first transition state in the aqueous cleavage of the Si-O bond of Si(CH3)(OH)2-OH (a cluster model of a low-k organosilicate) by HF with H3O⁺, 3 further explicit waters, etchant at 1 mol/L, its parts already together, associative path; at this point: Si-F forms and 3 H transfers
functional: B3LYP-D4/C-PCM
internuclear distance of the scissile Si–O bond to the leaving group: 1.675 Å
magnitude of the imaginary wavenumber: 195 1/cm
length of the partially formed Si-F bond: 2.183 Å
attack angle relative to the bond to the leaving group: 82 degrees